Mg2Sc2Co in I4/mmm, tetragonal by r2SCAN => average volume per atom 20.2 Å³ per atom